Simulation summary

r²SCAN gives orthorhombic MnPd6Ga5 (Cmmm, No. 65) a mean atoms-in-molecules (AIM) basin volume for Mn of 11.1 Å3, a mean atoms-in-molecules (AIM) basin volume for Pd of 17.1 Å3 and a mean atoms-in-molecules (AIM) basin volume for Ga of 12.3 Å3.
r²SCAN predicts that tetragonal ZrCr2 (I41/amd, No. 141) has a σ_abs/V for a small spherical nanoparticle in water at λ = 400–700 nm of 13 μm²/μm³ and a σ_abs/V for a small spherical nanoparticle in water at λ = 700–1350 nm of 4.4 μm²/μm³.
HSE predicts that orthorhombic Sr3GeAs4 (Pnma, No. 62) has a calculated minimum vertical gap between the valence and conduction bands of 1.23 eV and a calculated E_g^SOC of 1.18 eV.
r²SCAN predicts that tetragonal Ga2Sn (I4/mmm, No. 139) has a formation enthalpy of 0.20 eV/atom.
r²SCAN gives tetragonal CsNaAu (I4/mmm, No. 139) a closest Au–Au contact distance of 2.87 Å, a minimum sodium–gold bond distance d_min of 3.00 Å and a minimum cesium–gold bond distance d_min of 3.75 Å.
r²SCAN gives monoclinic Mg3Au4Al2 (C2/m, No. 12) an imaginary part of the interband dielectric function at 3 eV of 10 and an imaginary part of the interband dielectric function at 5 eV of 3.5.
r²SCAN gives monoclinic ZrTiO4 (C2/m, No. 12) an average QTAIM charge of Zr of 2.67 e, an average QTAIM charge of Ti of 2.35 e and an average QTAIM charge of O of -1.25 e.
r2SCAN + spin-orbit coupling gives tetragonal CrRh4Pt4 (I4/mmm, No. 139) a magnetocrystalline anisotropy constant of 3.24 MJ/m³ and an E_MCA of 2.6 meV per magnetic atom.